| compound | space group | system | method | on-site force constant (stiffest axis, with all other atoms held) [eV/Å²] | on-site force constant (middle axis, with all other atoms held) [eV/Å²] | on-site force constant (softest axis, with all other atoms held) [eV/Å²] |
|---|---|---|---|---|---|---|
| C-type yttria | - | complex of an O interstitial and an O interstitial, charge 0, C1 symmetry, atom: the defect's O with the shorter distance to its nearest O, with 1 O and 3 Y as neighbours | DFT-r2SCAN | 25.0 | 16.0 | 4.96 |
| β-Ga2O3 | C2/m | N on O's site next to N on O's site, charge +2, at a 3-fold site of O, Ci symmetry, atom: the other of the defect's two N, with 1 N and 2 Ga as neighbours | DFT-r2SCAN | 65.5 | 21.0 | 8.69 |
| corundum (aluminum oxide) | - | complex of a substitutional Cl impurity at the O site and a substitutional C impurity at the Al site, charge +1, C1 symmetry, atom: the defect's C, with 3 O as neighbours | DFT-r2SCAN | 44.3 | 32.8 | 23.9 |
| 2H-aluminum nitride | - | N interstitial, charge -3, Cs symmetry, atom: the defect's N, with 5 Al as neighbours | DFT-r2SCAN | 33.7 | 19.1 | 17.3 |
| BN | F-43m | O on N's site next to Si on B's site, charge 0, Cs symmetry, atom: the defect's Si, with 1 O, 3 N and 1 B as neighbours | DFT-r2SCAN | 46.0 | 42.9 | 25.6 |
| ordered Hf0.5Zr0.5O2 | Pc | complex of a substitutional C impurity at the O site and a substitutional Al impurity at the Hf site, polar orthorhombic phase, Hf and Zr in alternate (001) planes, charge +3, at a 3-fold site of O, C1 symmetry, atom: the defect's Al, with 4 O, 1 C, 1 Hf and 1 Zr as neighbours | DFT-r2SCAN | 30.2 | 24.4 | 14.3 |
| α-quartz germania | P3121 | complex of a vacant O site and a substitutional P impurity at the Ge site, charge -1, C1 symmetry, atom: the defect's P, with 4 O as neighbours | DFT-r2SCAN | 81.5 | 54.5 | 46.4 |
| anatase titanium dioxide | - | complex of a substitutional N impurity at the O site and a substitutional Mg impurity at the Ti site, charge 0, C1 symmetry, atom: the defect's N, with 1 O and 2 Ti as neighbours | DFT-r2SCAN | 28.6 | 22.7 | 2.79 |